Simulation summary

Within r2SCAN, 4H-SiC (P63mc) with Mg on 2.78% of the C sites (1.3×10²¹ cm⁻³) (periodic array of neutral dopants, site beside 4 Si (quasi-cubic), at the undoped r2SCAN lattice, second-lowest competing form, site symmetry 3m) (remark: not checked against measurements) is found to have an energy relative to the preferred form with site symmetry 1 of 0.61 eV, a mean nearest-neighbor distance of Mg of 2.343 Å, a shortest nearest-neighbor distance of Mg of 2.282 Å, a longest nearest-neighbor distance of Mg of 2.363 Å, a displacement of Mg from the lattice site of 0.75 Å and a magnetic moment per dopant of 0.76 μB.